Compound  Space group  Case  lab value  Method  Result
trigonal ReHf₃S₄Se₄  #156  at 4 gigapascals  -  optB88-vdW  magnetization M 0.0 μ_B/atom
orthorhombic WNb₂TaO₈  #35  -  -  DFT (PBE)  density of states within about 0.4 eV of the Fermi energy 0.411 states/eV per atom
GeSi5N8  Pm  +2.4% biaxial strain in the (010) plane  -  GFN1-xTB (tight binding)  mh* (harmonic average over directions) 2.009 m0; strain energy 15.51 meV atom⁻¹; mean in-plane stress σ∥ (positive = tensile) 8.688 GPa
monoclinic Ge₂Sb₂Te₅  #8  -  Ge2Sb2Te5 (layered tetradymite-like, P-3m1): formation enthalpy = -96.16 kJ/mol (298 K, silver-saturated, extrapolated from 455-505 K, EMF of galvanic cells)  r2SCAN meta-GGA  ΔEf 0.0 eV atom⁻¹
Sn3Si4Ge7  R3m  R3m order with 43% unlike pairs  -  DFT (PBEsol)  average volume per atom 24 Å3/atom
tetragonal AlIn₂Sb₃  #119  -  -  DFT (PBEsol)  average volume per atom 33 Å3/atom
rhombohedral ordered Zr₀.₂₅Ti₀.₇₅N  #166  -  -  DFT (PBE)  density of states within about 0.2 eV of the Fermi energy 0.412 states/eV per atom
tetragonal Pb₂ScSbO₆  #123  at 8 gigapascals  -  CHGNet 0.3.0 (machine-learned potential)  average volume per atom 13 Å3/atom
tetragonal Hg₄CBr₄  #139  lattice parameters set to Cd₄CBr₄ values  -  DFT-LDA  theoretical Eg 0.0 eV
rock-salt AlAs  -  -  -  DFT (PBEsol)  density of states within about 0.2 eV of the Fermi energy 0.395 states/eV per atom; Fermi velocity averaged over the Fermi surface 7.545 10⁵ m/s; relative energy vs. the wurtzite polymorph 193.9 meV atom⁻¹
rhombohedral InLiPBr  #160  -  -  PBE+D3(BJ)  lattice parameter a 4.024 Å; c 19.43 Å; volumetric mass density 4.253 g/cm^3; mean NN distance 2.563 Å
Cu3Au-type ZnPt₃  -  -  -  DFT (PBEsol)  bulk elastic modulus 246 GPa